Simulation summary

- CuHgS2 (P-6m2): PBE+D3(BJ) calculated density 6.432 g/cm^3, average nearest-neighbor distance 2.333 Å, unit-cell edge length a 4.076 Å, average Hg-site bond length (3 nearest neighbors) 2.534 Å
- Cu3Au3Sn2 (Amm2): PBEsol calculated density 12.79 g/cm^3, average nearest-neighbor distance 2.656 Å, unit-cell edge length a 4.338 Å, cell length b 6.050 Å, lattice constant c 10.09 Å, mean radius of the first coordination shell around the copper site 2.718 Å
- AlB2N3 (P-6m2): r²SCAN+D3(BJ) calculated density 2.293 g/cm^3, average nearest-neighbor distance 1.586 Å, unit-cell edge length a 2.706 Å, lattice constant c 20.69 Å, average Al-site bond length (3 nearest neighbors) 1.634 Å
- Ga5YN6 (P3m1): PBE calculated density 5.649 g/cm^3, average nearest-neighbor distance 1.992 Å, unit-cell edge length a 3.301 Å, lattice constant c 16.24 Å, average Y-site bond length (4 nearest neighbors) 2.185 Å
- Y2GaAlAs4 (Cm): PBEsol calculated density 4.281 g/cm^3, average nearest-neighbor distance 2.538 Å, unit-cell edge length a 16.05 Å, cell length b 4.226 Å, lattice constant c 7.303 Å, conventional unit cell angle β 116.0 deg
- SbAlNP (P3m1): PBEsol calculated density 4.251 g/cm^3, average nearest-neighbor distance 2.123 Å, unit-cell edge length a 3.912 Å, lattice constant c 5.710 Å, average Sb-site bond length (4 nearest neighbors) 2.384 Å
- tetragonal SrSnO3: PBE calculated density 6.136 g/cm^3, average nearest-neighbor distance 2.189 Å, unit-cell edge length a 5.742 Å, lattice constant c 8.348 Å, smallest separation between any tin atom and another atom 2.082 Å; vs experiment: SrSnO3 (orthorhombic, Pnma): density = 6.56 g/cm³ (powder, X-ray density)
- Mo2F5 (C2/c): PBE (remark: not the ground state; doubtful) calculated density 3.897 g/cm^3, average nearest-neighbor distance 2.061 Å, unit-cell edge length a 9.408 Å, cell length b 8.060 Å, lattice constant c 7.913 Å, conventional unit cell angle β 125.4 deg
- L12 Pd3Fe (Pm-3m), -2.4% biaxial strain in the (001) plane: PBE calculated density 10.80 g/cm^3, average nearest-neighbor distance 2.683 Å, smallest first-neighbour distance of iron 2.683 Å, longest Fe–neighbour distance in the first coordination sphere 2.759 Å, out-of-plane strain ε⊥ for the (001) orientation 3.032 %
- Ru2IrNi (P-6m2): PBEsol calculated density 14.54 g/cm^3, average nearest-neighbor distance 2.570 Å, unit-cell edge length a 2.675 Å, lattice constant c 8.347 Å, average Ir-site bond length (12 nearest neighbors) 2.662 Å
- Hf3NbO8 (P-4m2): PBE calculated density 9.311 g/cm^3, average nearest-neighbor distance 2.062 Å, unit-cell edge length a 3.596 Å, lattice constant c 10.43 Å, average Nb-site bond length (4 nearest neighbors) 2.045 Å
- BaO2 (Pnma): r²SCAN calculated density 5.629 g/cm^3, average nearest-neighbor distance 1.820 Å, unit-cell edge length a 8.598 Å, cell length b 5.367 Å, lattice constant c 4.330 Å, smallest separation between any barium atom and another atom 2.501 Å; vs experiment: BaO2 (tetragonal, I4/mmm): density = 5.43 g/cm³
- Al5InN6 (P2/m): PBEsol calculated density 5.106 g/cm^3, average nearest-neighbor distance 2.038 Å, unit-cell edge length a 5.110 Å, cell length b 2.939 Å, lattice constant c 7.228 Å, conventional unit cell angle β 90.02 deg
- MoCoSi (F-43m): PBEsol calculated density 7.339 g/cm^3, average nearest-neighbor distance 2.378 Å, unit-cell edge length a 5.491 Å, average Mo-site bond length (4 nearest neighbors) 2.378 Å
- Ba3In2O3Te3 (Imm2): r²SCAN calculated density 5.515 g/cm^3, average nearest-neighbor distance 2.532 Å, unit-cell edge length a 4.449 Å, cell length b 4.923 Å, lattice constant c 29.48 Å, mean radius of the first coordination shell around the tellurium site 2.944 Å
- Ba3ZrHf2O9 (P-3m1): PBEsol calculated density 7.684 g/cm^3, average nearest-neighbor distance 2.252 Å, unit-cell edge length a 5.892 Å, lattice constant c 7.217 Å, average Hf-site bond length (6 nearest neighbors) 2.077 Å
- NiFe (Pm-3m): PBEsol calculated density 8.623 g/cm^3, average nearest-neighbor distance 2.429 Å, unit-cell edge length a 2.804 Å, average Fe-site bond length (8 nearest neighbors) 2.429 Å; vs experiment: NiFe (tetrataenite, P4/mmm): density = 8.275 g/cm³ (calculated from cell)
- L10 FePd: PBEsol calculated density 10.16 g/cm^3, average nearest-neighbor distance 2.650 Å, unit-cell edge length a 2.670 Å, lattice constant c 3.719 Å, average Fe-site bond length (12 nearest neighbors) 2.657 Å; vs experiment: a = 2.73, c = 3.73 Å (L1_0, small primitive tetragonal cell)
- spinel MgY2S4 (Fd-3m): PBEsol calculated density 3.257 g/cm^3, average nearest-neighbor distance 2.547 Å, unit-cell edge length a 11.04 Å, average Y-site bond length (6 nearest neighbors) 2.710 Å; vs experiment: MgY2S4 (α, Yb3S4 type, Pnma): density = 3.64 g/cm³ (low-temperature modification, X-ray)
- YAl4BN6 (P3m1): PBEsol calculated density 3.741 g/cm^3, average nearest-neighbor distance 1.839 Å, unit-cell edge length a 3.121 Å, lattice constant c 15.35 Å, average Y-site bond length (4 nearest neighbors) 2.142 Å
- LiPtO6Cl (P312): PBE calculated density 5.590 g/cm^3, average nearest-neighbor distance 1.843 Å, unit-cell edge length a 4.924 Å, lattice constant c 4.717 Å, average Pt-site bond length (6 nearest neighbors) 1.982 Å
- SiTe2 (Ibam): PBE+D3(BJ) calculated density 4.907 g/cm^3, average nearest-neighbor distance 2.540 Å, unit-cell edge length a 6.581 Å, cell length b 9.175 Å, lattice constant c 6.351 Å, average Te-site bond length (2 nearest neighbors) 2.540 Å; vs experiment: SiTe2 (CdI2 type, P-3m1): density = 4.39 g/cm³ (pycnometry)
- Sc5Ga2N7 (C2/m): PBE calculated density 4.947 g/cm^3, average nearest-neighbor distance 2.193 Å, unit-cell edge length a 10.47 Å, cell length b 3.160 Å, lattice constant c 9.437 Å, conventional unit cell angle β 96.16 deg
- face-centered cubic Cu: PBE calculated density 8.909 g/cm^3, average nearest-neighbor distance 2.559 Å, unit-cell edge length a 3.618 Å, average Cu-site bond length (12 nearest neighbors) 2.559 Å; vs experiment: density = 8.93 g/cm³ (wire), a = 3.615 Å (fcc, precise measurement)
- Pb2TiSnO6 (Fm-3m), +2% uniaxial strain along [110]: PBEsol calculated density 8.733 g/cm^3, average nearest-neighbor distance 2.113 Å, smallest first-neighbour distance of oxygen 1.942 Å, longest O–neighbour distance in the first coordination sphere 2.061 Å, mean transverse strain ε_trans -0.556 %
- CaMgW2Se8 (I-4): PBEsol calculated density 5.638 g/cm^3, average nearest-neighbor distance 2.416 Å, unit-cell edge length a 6.162 Å, lattice constant c 16.50 Å, mean radius of the first coordination shell around the selenium site 2.328 Å
- PbSi5C3Ge3 (P3m1): PBEsol calculated density 5.366 g/cm^3, average nearest-neighbor distance 2.205 Å, unit-cell edge length a 3.119 Å, lattice constant c 22.09 Å, average Pb-site bond length (10 nearest neighbors) 3.182 Å
- In5AlP6 (Cm): r²SCAN calculated density 4.400 g/cm^3, average nearest-neighbor distance 2.489 Å, unit-cell edge length a 17.97 Å, cell length b 4.120 Å, lattice constant c 8.244 Å, conventional unit cell angle β 103.3 deg
- trigonal Te (P3121): PBE+D3(BJ) calculated density 6.606 g/cm^3, average nearest-neighbor distance 2.916 Å, unit-cell edge length a 4.315 Å, lattice constant c 5.967 Å, smallest separation between any tellurium atom and another atom 2.916 Å; vs experiment: density = 6.25 g/cm³ (hexagonal-rhombohedral), a = 4.45, c = 5.9 Å (hexagonal)
- TiTaO4 (P-4m2): LDA calculated density 8.295 g/cm^3, average nearest-neighbor distance 1.972 Å, unit-cell edge length a 3.436 Å, lattice constant c 4.965 Å, average Ti-site bond length (4 nearest neighbors) 1.979 Å
- Ge5Sn (I-4m2): PBEsol calculated density 5.381 g/cm^3, average nearest-neighbor distance 2.505 Å, unit-cell edge length a 4.119 Å, lattice constant c 17.53 Å, average Sn-site bond length (4 nearest neighbors) 2.606 Å
- PbS (F-43m): PBEsol calculated density 5.693 g/cm^3, average nearest-neighbor distance 2.830 Å, unit-cell edge length a 6.536 Å, average Pb-site bond length (4 nearest neighbors) 2.830 Å; vs experiment: PbS (Fm-3m): density = 7.5 g/cm³ (300 K)